When a Ga atom (bonded to 4 O; 2.89 Å from the defect) at an O vacancy (charge 0; the missing O was bonded to 3 In and 1 Ga; nearest metals In at 1.9 Å, In at 2.0 Å, In at 2.5 Å, Ga at 2.5 Å and Ga at 2.9 Å) in InGaZnO4 (amorphous) is calculated with r2SCAN (remark: not checked against measurements; a learned potential made the glass; with the core hole its sign may differ), the Ga 1s binding energy shift in the initial-state approximation, relative to the Ga mean in the pristine film is 0.55 eV and the initial-state contribution to the Ga 1s binding energy shift, referenced to the same atom with no defect present is 0.07 eV.